## an O vacancy near the interface of orthorhombic HfO2(100) on amorphous SiO2, 5.0 Å into the amorphous SiO2 from interface 1, total charge 0, reaction: Si-Si + a free H atom → Si• + H-Si, or a bridge of H
LC-ωPBE + transition-state theory with a kT/h prefactor results
remark: one path at one site in one model; an end point may not be fully relaxed; may include a change elsewhere in the stack; more than one step, with one saddle converged; the path dips below its end; not checked against measurements
log10 k$_r$ (s⁻¹, ZPE-corrected, T = 125 °C): -1.1
log10 k$_r$ (s⁻¹, ZPE-corrected, T = 400 °C): 4.9

## amorphous InGaZnO4 with 6.9 OH per nm², band of the C-C stretch of CH3 bonded to C (mixed with the O-C stretch of CH bonded to two C and O; the lower in wavenumber of 2 such; one mode per cell) at the reacting site before the step O-AlMe(OiPr)* + H2O → O-Al(OH)(OiPr)* + CH4 (earlier: AlMe2(OiPr) monomer binds at O-H and loses Me as CH4), 1.2 nm² cell
r²SCAN+rVV10 results
remark: one small patch, and a learned potential made the glass
avg. bond length (stretching bonds): 1.516 Å
Cartesian IFC between the bonded atoms in the bond direction: 18.8 eV/Å²
relative contribution of the named vibration to the band: 50 %

## boron substituting for silicon with added hydrogen close to the interface of SiO$_2$ with the (0001) and (000-1) faces of 4H-SiC, 3.7 Å into the 4H-SiC from interface 1, the Si face, (0001), of 4H-SiC against SiO2
HSE06 results
remark: one site in one model; shallow levels aren't counted
stable charge state across the 4H-SiC band gap: 0.00 e

## fluorinated m-HfO$_2$($\bar{1}$11) slab with 18.3 F atoms per nm² of surface, N atom (bonded to 2 C and Ta, and to Hf of the surface; N-C 1.48 to 1.49 Å, N-Ta 2.26 Å, N-surface Hf 2.28 Å) of intact adsorbed Ta(NMe2)5, coverage 0.76 per nm²
r²SCAN ΔSCF on r²SCAN+rVV10 geometries results
remark: its lab check passed, but had no case like this; the surface is metastable, as it has a lower form; a bond of the surface opens
BE(N 1s) relative to E$_{vac}$ of the surface prior to adsorption (single-line experimental calibration): 405.49 eV

## Ta$_2$O$_5$ in non-crystalline form, reaction Ta-O + CH3OH → Ta-OCH3 + H-O of one molecule with one Ta-O bond, at one 2.11 Å bond picked as typical, with the attacked Ta bonded to 6 O, and the leaving O to 3 Ta at angles of 104° and 127° to the bond
r²SCAN+rVV10 results
remark: a learned potential made the glass; the attacked bond doesn't fully break
computed Γ-point band gap of the cell at the transition state: 3.55 eV
computed cell bandgap at the Γ point after the reaction: 3.61 eV

## (2×2) phase of fcc-site O on Ir(111) at 1/4 ML coverage, Si atom (bonded to 2 Cl, and to O and Ir of the surface) of intact adsorbed SiCl2, coverage 0.98 per nm²
RPBE ΔSCF on r²SCAN+rVV10 geometries results
remark: not checked against measurements; a bond of the surface opens
XPS chemical shift of Si 2p3/2 vs. Si bonded to 2 Cl in SiCl$_2$(g) (adsorbate-free surface work function added): -2.94 eV

## fluorinated α-Al$_2$O$_3$(0001), θ(F) = 10.2 nm⁻², reaction Al(CF3COO)* + 2 F* → Al vacancy + AlF2(CF3COO)(g) at a top Al atom (originally bonded to 3 F and 3 O), in a rebuilt form of the surface, 1.37 nm² cell
ωB97M-V//r²SCAN+rVV10 results
remark: not checked against measurements; the surface has many rebuilt forms, and lower ones may exist
etch product desorption energy: 5.46 eV

## ZnO (zinc monoxide), Rh$_{\mathrm{Zn}}$, charge 0, spin 3/2, about C3v symmetry, nucleus: O with 4 Zn at 1.96 to 1.98 Å, 5.01 Å from the atom with the most spin, mean of 6 alike
HSE06 results
¹⁷O principal hyperfine coupling constant (smallest in magnitude): -0.70 MHz
¹⁷O A-tensor eigenvalue of intermediate magnitude: -0.72 MHz
¹⁷O principal hyperfine coupling constant (largest in magnitude): -1.33 MHz
core-polarisation term of the isotropic ¹⁷O HFCC: 0.09 MHz

## TiSi(210) slab with one W atom substituted at the Si site 0.7 Å below its Si/Ti-terminated surface, axes b < c < a
rev-vdW-DF2 results
z(W) − z(top atoms of clean surface): -0.58 Å
off-site displacement of W: 0.09 Å
W–Ti NN distance: 2.50 Å
W–Si NN distance: 2.51 Å
atoms-in-molecules (AIM) charge of tungsten: -0.99 e
maximum relaxation distance of any host atom: 0.16 Å

## hexagonal 4H-SiC(0001) with one OH per top-layer Si, ordered monolayer of the silanetriol C4H12O3Si (O-H* + R-Si(OH)3 → O-Si(OH)2R* + H2O, R = butyl), 3.49 molecules per nm², 2 per cell
rev-vdW-DF2 results
remark: this kind of calculation missed its lab check; on the hexagonally stacked one of this polytype's two terraces; the silanes aren't cross-linked
z$_{max}$(molecules) − z$_{max}$(uncoated surface), excluding H atoms: 6.3 Å

## SnF$_4$(001) facet, reaction SnH* + F* + H2(g) → SnH2* + HF(g) at a top Sn atom (originally bonded to 6 F), 1.65 nm² cell
RPBE//r²SCAN+rVV10 results
remark: not checked against measurements; a state may be metastable
reaction energy of the ligand's uptake: 0.12 eV

## (101)-oriented alpha-cristobalite SiO$_2$ with 4.9 Q3 Si-OH surface sites per nm², band of the wag of CH2 bonded to C and Zn (mixed with the rock of CH3 bonded to C; one mode per cell) at the reacting site after the step Hf-O-H* + ZnEt2 → Hf-O-ZnEt* + C2H6 (earlier: HfCl4 binds at O-H and loses Cl as HCl, then H2O replaces the grafted group's Cl with OH, releasing HCl (three times)), 1.6 nm² cell
r²SCAN+rVV10 results
remark: such values missed their lab check in r2SCAN+rVV10; the product may have lower forms
ω$_{harm}$: 1203 1/cm
harmonic frequency ω of the deuterated analog (D for H): 996 1/cm

## hydroxylated hexagonal La$_2$O$_3$(0001) surface with 10.0 OH/nm², band of the bend of OH bonded to three La (the highest in wavenumber of 4 such; one mode per cell) at the reacting site after the step O-H* + O-HfCl3* → (O)2HfCl2* + HCl (earlier: HfCl4 binds at O-H and loses Cl as HCl), 1.2 nm² cell
PBEsol results
remark: such values missed their lab check in r2SCAN+rVV10; one of several forms of this termination; the product may have lower forms
ω$_{harm}$: 942 1/cm

## Al(C2H5)2Cl adsorbed on Al/Ru-terminated RuAl(110)
rev-vdW-DF2 results
remark: this method missed its lab check on binding energies; some starts fell apart, so it may be short-lived
adsorption free energy in the harmonic approximation at 200 °C and 10 Pa: -0.91 eV
adsorption free energy in the harmonic approximation at 300 °C and 10 Pa: -0.61 eV
adsorption free energy in the harmonic approximation at 400 °C and 10 Pa: -0.31 eV

## initially clean asymmetric-dimer Si(100)-p(2×2) with HBr added to a coverage of 3.4 × 10¹⁴ cm⁻², recoil ejection of H from the surface, kick along the outward normal to the H atom, which has 1 H-Si bond to the surface and lies 0.62 Å below the highest atom, 1.18 nm² cell at 0 K, one trajectory after a recoil of 3.719 eV
r²SCAN molecular dynamics results
H kinetic energy perpendicular to the surface at 2.13 fs: 2.59 eV
H kinetic energy perpendicular to the surface at 4.96 fs: 1.14 eV
H kinetic energy perpendicular to the surface at 9.25 fs: 0.49 eV
H kinetic energy perpendicular to the surface at 15.35 fs: 0.24 eV

## 16-formula-unit rock-salt MgO cell with 2 B on the Mg sublattice and 1 empty Mg site, lowest arrangement found, stress-free, space group Fmm2, pseudocubic axes a ≤ b ≤ c, single domain at 0 K and fixed strain
r²SCAN+rVV10 with PBEsol's Born charges and ε∞ results
remark: not checked against measurements; r2SCAN+rVV10 misses the rise in permittivity seen in real (Be,Mg)O films
differential permittivity along c averaged over fields from −1 to +1 MV/cm: 11.3
field-induced polarisation along c at 1 MV/cm, stiffer sense: 0.90 μC cm⁻²
energy storage density at 1 MV/cm in the stiffer direction along the c axis: 0.45 J/cm³
dielectric polarization induced by a c-axis bias of 1 MV/cm of the softer polarity: 0.91 μC cm⁻²
capacitive energy density at a c-axis field of 1 MV/cm (dielectrically softer polarity): 0.45 J/cm³